1. In_Hf near the a-HfO2/a-In3GaZn2O8 interface, within a-HfO2, 5.7 Å beyond interface 1, first shell of 6 O: TASK (remark: one site in one model; shallow levels aren't counted) stable charge across the gap of amorphous In3GaZn2O8 -1 e